{"compound": "N on O's site in amorphous InGaZnO4 of low density (5.24 g/cm³)", "system": "at an O site originally bonded to Ga at 1.91 Å, Zn at 1.95 Å, In at 2.17 Å", "method": "DD-PBE0", "remark": "a learned potential made the glass; not checked against measurements, and a related check on crystals missed; one site in one model", "transition level below conduction band (+1/-1) [eV]": 1.99, "transition level above valence band (+1/-1) [eV]": 1.93}
{"compound": "monoclinic HfO2", "space_group": "P21/c", "system": "interstitial B, net spin 0 μB at charge +3 and 1 μB at charge +2, in a metastable form at charge +2", "method": "r2SCAN meta-GGA", "remark": "one charge is never the lowest (negative U); from an extrapolated curve; such barriers missed their lab check, and real ones can be far lower", "classical capture barrier from the configuration-coordinate curves (electron capture at charge +3) [eV]": 0.06, "Marcus capture barrier (electron capture at charge +3) [eV]": 0.08}